First-principles data

We ran DFT-r2SCAN on an In atom (bonded to 5 O; 3.58 Å from the defect) at interstitial H (charge -1; as H on metal; nearest metals In at 1.9 Å, In at 2.8 Å, In at 2.8 Å, In at 3.1 Å and In at 3.5 Å) in amorphous In2O3 (remark: not checked against measurements; a learned potential made the glass; usually not the lowest form at this charge; without the cell's charged background, about 0.2 eV higher per unit of positive charge; with the core hole its sign may differ) and found that its In 1s binding energy shift without final-state effects, relative to the In average in the defect-free film is 0.19 eV and its initial-state ΔBE(In 1s) vs. the same atom without the defect is 0.01 eV.

We ran DFT-r2SCAN on an In atom (bonded to 6 O; 3.75 Å from the defect) at interstitial H (charge -1; as H on metal; nearest metals Zn at 1.6 Å, In at 1.8 Å, Zn at 2.4 Å, Zn at 2.9 Å and Zn at 3.1 Å) in amorphous In-Zn oxide (In:Zn = 1:2) (remark: not checked against measurements; a learned potential made the glass; usually not the lowest form at this charge; without the cell's charged background, about 0.2 eV higher per unit of positive charge; with the core hole its sign may differ) and found that its In 1s binding energy shift without final-state effects, relative to the In average in the defect-free film is -0.23 eV and its initial-state ΔBE(In 1s) vs. the same atom without the defect is -0.14 eV.

We ran DFT-r2SCAN on an In atom (bonded to 5 O; to 6 O without the defect; 2.46 Å from the defect) at an O vacancy holding one H (charge +1; as H on metal; the missing O was bonded to 1 In, 1 Ga and 2 Zn; nearest metals Ga at 1.9 Å, Zn at 2.3 Å, In at 2.5 Å, Zn at 2.6 Å and Ga at 3.2 Å) in amorphous In-Ga-Zn-O (In:Ga:Zn = 3:2:1) (remark: not checked against measurements; a learned potential made the glass; includes a lasting rearrangement of the glass; without the cell's charged background, about 0.2 eV higher per unit of positive charge; with the core hole its sign may differ) and found that its In 1s binding energy shift without final-state effects, relative to the In average in the defect-free film is -0.04 eV and its initial-state ΔBE(In 1s) vs. the same atom without the defect is 0.26 eV.

When an In atom (bonded to 5 O; to 4 O without the defect; 3.13 Å from the defect) at an O vacancy (charge +2; the missing O was bonded to 1 In, 1 Ga and 2 Zn; nearest metals Ga at 2.1 Å, Zn at 2.4 Å, In at 2.6 Å, Zn at 2.8 Å and In at 3.1 Å) in amorphous In-Ga-Zn-O (In:Ga:Zn = 2:1:2) is calculated with DFT-r2SCAN (remark: not checked against measurements; a learned potential made the glass; includes a lasting rearrangement of the glass; without the cell's charged background, about 0.2 eV higher per unit of positive charge; with the core hole its sign may differ), the In 1s binding energy shift without final-state effects, relative to the In average in the defect-free film is -0.30 eV and the initial-state ΔBE(In 1s) vs. the same atom without the defect is 0.03 eV.

We ran DFT-r2SCAN on an In atom (bonded to 6 O; to 5 O without the defect; 3.20 Å from the defect) at an O vacancy (charge +2; the missing O was bonded to 2 In and 1 Ga; nearest metals Ga at 2.0 Å, In at 2.1 Å, In at 2.5 Å, In at 3.0 Å and In at 3.2 Å) in amorphous indium gallium oxide with an atomic In:Ga ratio of 1:2 (remark: not checked against measurements; a learned potential made the glass; without the cell's charged background, about 0.2 eV higher per unit of positive charge; with the core hole its sign may differ) and found that its In 1s binding energy shift without final-state effects, relative to the In average in the defect-free film is -0.21 eV and its initial-state ΔBE(In 1s) vs. the same atom without the defect is -0.12 eV.

We ran DFT-r2SCAN on an In atom (bonded to 5 O and 1 H; to 6 O without the defect; 2.06 Å from the defect) at interstitial H (charge -1; as H on metal; nearest metals In at 1.8 Å, In at 2.1 Å, In at 2.8 Å, In at 2.9 Å and In at 3.5 Å) in amorphous indium gallium oxide with an atomic In:Ga ratio of 3:1 (remark: not checked against measurements; a learned potential made the glass; usually not the lowest form at this charge; without the cell's charged background, about 0.2 eV higher per unit of positive charge; with the core hole its sign may differ) and found that its In 1s binding energy shift without final-state effects, relative to the In average in the defect-free film is 0.57 eV and its initial-state ΔBE(In 1s) vs. the same atom without the defect is 0.53 eV.

We ran DFT-r2SCAN on an In atom (neighbours O at 2.07, 2.16, 2.18, 2.21 and 2.32 Å; H at 1.85 Å; nearest metal Ga at 3.02 Å; 1.85 Å from the defect) at interstitial H (charge -1; as H on metal; nearest metals In at 1.9 Å, Ga at 1.9 Å, Zn at 2.6 Å, Ga at 2.8 Å and Zn at 3.1 Å) in amorphous In-Ga-Zn-O (In:Ga:Zn = 1:4:1) (remark: not checked against measurements; a learned potential made the glass; usually not the lowest form at this charge; includes a lasting rearrangement of the glass; without the cell's charged background, about 0.2 eV higher per unit of positive charge; with the core hole its sign may differ) and found that its In 1s binding energy shift without final-state effects, relative to the In average in the defect-free film is 0.20 eV and its initial-state ΔBE(In 1s) vs. the same atom without the defect is -0.10 eV.

We ran DFT-r2SCAN on an In atom (bonded to 6 O; to 7 O without the defect; 2.58 Å from the defect) at an O vacancy holding one H (charge +1; as H on metal; the missing O was bonded to 3 In and 1 Zn; nearest metals In at 2.2 Å, In at 2.3 Å, Zn at 2.5 Å, In at 2.6 Å and Ga at 3.3 Å) in amorphous In-Ga-Zn-O (In:Ga:Zn = 4:1:1) (remark: not checked against measurements; a learned potential made the glass; without the cell's charged background, about 0.2 eV higher per unit of positive charge; with the core hole its sign may differ) and found that its In 1s binding energy shift without final-state effects, relative to the In average in the defect-free film is 0.28 eV and its initial-state ΔBE(In 1s) vs. the same atom without the defect is 0.24 eV.

When an In atom (bonded to 5 O; to 6 O without the defect; 2.50 Å from the defect) at an O vacancy holding one H (charge +1; as H on metal; the missing O was bonded to 2 In and 2 Ga; nearest metals In at 2.1 Å, Ga at 2.2 Å, Ga at 2.4 Å, In at 2.5 Å and Zn at 2.9 Å) in amorphous In-Ga-Zn-O (In:Ga:Zn = 2:3:1) is calculated with DFT-r2SCAN (remark: not checked against measurements; a learned potential made the glass; without the cell's charged background, about 0.2 eV higher per unit of positive charge; with the core hole its sign may differ), the In 1s binding energy shift without final-state effects, relative to the In average in the defect-free film is 0.00 eV and the initial-state ΔBE(In 1s) vs. the same atom without the defect is 0.01 eV.

When an In atom (bonded to 5 O; 3.92 Å from the defect) at an O vacancy holding two H (charge 0; as two H on metals; the missing O was bonded to 3 In and 1 Zn; nearest metals In at 2.1 Å, In at 2.1 Å, Zn at 2.3 Å, In at 2.5 Å and Zn at 2.9 Å) in amorphous In-Ga-Zn-O (In:Ga:Zn = 3:1:1) is calculated with DFT-r2SCAN (remark: not checked against measurements; a learned potential made the glass; with the core hole its sign may differ), the In 1s binding energy shift without final-state effects, relative to the In average in the defect-free film is 0.49 eV and the initial-state ΔBE(In 1s) vs. the same atom without the defect is 0.27 eV.

When an In atom (bonded to 6 O; 3.31 Å from the defect) at an O vacancy (charge +2; the missing O was bonded to 3 In; nearest metals In at 2.1 Å, In at 2.2 Å, In at 2.4 Å, Ga at 3.2 Å and In at 3.3 Å) in amorphous InGaZnO4 is calculated with DFT-r2SCAN (remark: not checked against measurements; a learned potential made the glass; without the cell's charged background, about 0.2 eV higher per unit of positive charge; with the core hole its sign may differ), the In 1s binding energy shift without final-state effects, relative to the In average in the defect-free film is 0.22 eV and the initial-state ΔBE(In 1s) vs. the same atom without the defect is -0.01 eV.

When an In atom (with a share of the trapped electrons; neighbours O at 2.06, 2.11, 2.20 and 2.21 Å; nearest metal Zn at 3.06 Å; 2.06 Å from the defect) at an O vacancy (charge 0; the missing O was bonded to 3 In and 1 Zn; nearest metals In at 2.1 Å, Zn at 2.1 Å, In at 2.1 Å, In at 2.4 Å and In at 3.8 Å) in amorphous indium zinc oxide with an atomic In:Zn ratio of 5:1 is calculated with DFT-r2SCAN (remark: not checked against measurements; a learned potential made the glass; it may ionize in a larger cell; with the core hole its sign may differ), the In 1s binding energy shift without final-state effects, relative to the In average in the defect-free film is 0.41 eV and the initial-state ΔBE(In 1s) vs. the same atom without the defect is 0.49 eV.

When an In atom (bonded to 6 O; to 5 O without the defect; 3.72 Å from the defect) at an O vacancy (charge +2; the missing O was bonded to 4 Zn; nearest metals Zn at 2.5 Å, Zn at 2.6 Å, Zn at 2.6 Å, Zn at 2.9 Å and Zn at 3.0 Å) in amorphous In-Ga-Zn-O (In:Ga:Zn = 5:1:6) is calculated with DFT-r2SCAN (remark: not checked against measurements; a learned potential made the glass; without the cell's charged background, about 0.2 eV higher per unit of positive charge; with the core hole its sign may differ), the In 1s binding energy shift without final-state effects, relative to the In average in the defect-free film is -0.20 eV and the initial-state ΔBE(In 1s) vs. the same atom without the defect is -0.05 eV.

When an In atom (bonded to 5 O; 2.73 Å from the defect) at an O vacancy (charge +2; the missing O was bonded to 3 In and 1 Zn; nearest metals In at 2.3 Å, Zn at 2.4 Å, In at 2.7 Å, In at 2.8 Å and In at 3.0 Å) in amorphous indium zinc oxide with an atomic In:Zn ratio of 2:1 is calculated with DFT-r2SCAN (remark: not checked against measurements; a learned potential made the glass; includes a lasting rearrangement of the glass; without the cell's charged background, about 0.2 eV higher per unit of positive charge; with the core hole its sign may differ), the In 1s binding energy shift without final-state effects, relative to the In average in the defect-free film is 0.18 eV and the initial-state ΔBE(In 1s) vs. the same atom without the defect is 0.20 eV.

We ran DFT-r2SCAN on an In atom (bonded to 6 O; 2.93 Å from the defect) at interstitial H (charge -1; as H on metal; nearest metals Zn at 1.6 Å, Zn at 1.7 Å, Zn at 2.7 Å, In at 2.9 Å and Zn at 3.2 Å) in amorphous indium zinc oxide with an atomic In:Zn ratio of 1:3 (remark: not checked against measurements; a learned potential made the glass; usually not the lowest form at this charge; includes a lasting rearrangement of the glass; without the cell's charged background, about 0.2 eV higher per unit of positive charge; with the core hole its sign may differ) and found that its In 1s binding energy shift without final-state effects, relative to the In average in the defect-free film is -0.27 eV and its initial-state ΔBE(In 1s) vs. the same atom without the defect is 0.11 eV.

When an In atom (neighbours O at 2.06, 2.06, 2.07 and 2.17 Å; nearest metal Ga at 3.15 Å; 2.32 Å from the defect) at an O vacancy (charge +2; the missing O was bonded to 2 In and 1 Ga; nearest metals Ga at 2.0 Å, In at 2.3 Å, In at 2.6 Å, Ga at 2.9 Å and Ga at 3.7 Å) in amorphous indium gallium oxide with an atomic In:Ga ratio of 2:1 is calculated with DFT-r2SCAN (remark: not checked against measurements; a learned potential made the glass; without the cell's charged background, about 0.2 eV higher per unit of positive charge; with the core hole its sign may differ), the In 1s binding energy shift without final-state effects, relative to the In average in the defect-free film is 0.75 eV and the initial-state ΔBE(In 1s) vs. the same atom without the defect is 0.66 eV.

We ran DFT-r2SCAN on an In atom (bonded to 6 O; 3.57 Å from the defect) at interstitial H (charge -1; as H on metal; nearest metals In at 2.0 Å, In at 2.0 Å, Zn at 2.6 Å, Zn at 3.0 Å and Ga at 3.2 Å) in amorphous In-Ga-Zn-O (In:Ga:Zn = 5:1:3) (remark: not checked against measurements; a learned potential made the glass; usually not the lowest form at this charge; without the cell's charged background, about 0.2 eV higher per unit of positive charge; with the core hole its sign may differ) and found that its In 1s binding energy shift without final-state effects, relative to the In average in the defect-free film is -0.19 eV and its initial-state ΔBE(In 1s) vs. the same atom without the defect is -0.31 eV.

When an In atom (bonded to 6 O; 2.63 Å from the defect) at an O vacancy with one H 3.5 Å away (charge -1; as H on metal; the missing O was bonded to 1 In and 2 Ga; the metals nearest to the vacant site are In at 1.5 Å, Ga at 1.7 Å, In at 2.6 Å, Ga at 2.9 Å and Ga at 3.2 Å) in amorphous In-Ga-Zn-O (In:Ga:Zn = 1:2:1) is calculated with DFT-r2SCAN (remark: not checked against measurements; a learned potential made the glass; metals trap two of the electrons, and in HSE06 such forms are almost never as stable as charge +1; without the cell's charged background, about 0.2 eV higher per unit of positive charge; with the core hole its sign may differ), the In 1s binding energy shift without final-state effects, relative to the In average in the defect-free film is 0.51 eV and the initial-state ΔBE(In 1s) vs. the same atom without the defect is 0.16 eV.

When an In atom (neighbours O at 2.05, 2.13, 2.15, 2.28 and 2.29 Å; H at 1.92 Å; nearest metal In at 3.19 Å; 1.92 Å from the defect) at interstitial H (charge -1; as H on metal; nearest metals In at 1.9 Å, In at 2.1 Å, Ga at 2.3 Å, Ga at 2.6 Å and In at 2.8 Å) in amorphous In-Ga-Zn oxide (In:Ga:Zn = 10:1:1) is calculated with DFT-r2SCAN (remark: not checked against measurements; a learned potential made the glass; usually not the lowest form at this charge; without the cell's charged background, about 0.2 eV higher per unit of positive charge; with the core hole its sign may differ), the In 1s binding energy shift without final-state effects, relative to the In average in the defect-free film is -0.31 eV and the initial-state ΔBE(In 1s) vs. the same atom without the defect is -0.07 eV.

We ran DFT-r2SCAN on an In atom (with a share of the trapped electrons; neighbours O at 2.12, 2.15, 2.21 and 2.33 Å; nearest metal Ga at 2.63 Å; 1.85 Å from the defect) at an O vacancy (charge 0; the missing O was bonded to 1 In and 2 Ga; nearest metals Ga at 1.4 Å, In at 1.9 Å, Ga at 2.2 Å, In at 3.6 Å and Ga at 3.7 Å) in amorphous indium gallium oxide with an atomic In:Ga ratio of 1:1 (remark: not checked against measurements; a learned potential made the glass; with the core hole its sign may differ) and found that its In 1s binding energy shift without final-state effects, relative to the In average in the defect-free film is 0.01 eV and its initial-state ΔBE(In 1s) vs. the same atom without the defect is 0.43 eV.